Calculations on HfPdZn4 [P6/mmm] with GGA-PBEsol yield an electron-phonon resistivity at 300 K of 17.1 μΩ cm.